{"formula": "Cs2ThAu2Se4", "sg": "C2/m", "xc": "r²SCAN+SOC", "electron effective mass [m_e]": 0.31}